- cubic LiMgPdSn (F$\bar{4}$3m): DFT-PBEsol lowest q = 0 optical phonon frequency ν$_{opt}$ (minus sign if imaginary) 129.6 cm-1